DFT results

1. hafnon (HfSiO<sub>4</sub>), vacancy–F complex (V<sub>Hf</sub>–F<sub>O</sub>): PBE0 (remark: F_O–v_Hf(-5) has rearranged away from the named sites; the host may rearrange around F_O–v_Hf(-5); F_O–v_Hf(-5) may not be converged; the host may rearrange around F_O(-1); v_Hf(-4) may not be converged) binding energy (positive if they attract) (F_O(-1) + v_Hf(-4) → F_O–v_Hf(-5)) -0.45 eV
2. beta-Ga2O3 (C2/m), Al on Ga's site next to In on Ga's site: PBE0 binding energy (positive if they attract) (Al_Ga(0) + In_Ga(0) → Al_Ga–In_Ga(0)) 0.03 eV
3. ZnO, S–Cl complex (S<sub>O</sub>–Cl<sub>O</sub>): HSE06 (remark: the host may rearrange around S_O(+2)) binding energy (positive if they attract) (Fermi level at the valence band's top) -0.21 eV
4. rutile SnO<sub>2</sub>, Al–Al complex (Al<sub>Sn</sub>–Al<sub>Sn</sub>): HSE06 binding energy (positive if they attract) (Fermi level at the valence band's top) 0.07 eV, binding energy (positive if they attract) (Fermi level at mid-gap) -0.30 eV, binding energy (positive if they attract) (Fermi level at the conduction band's bottom) -0.44 eV, binding energy (positive if they attract) (between neutral defects) 0.26 eV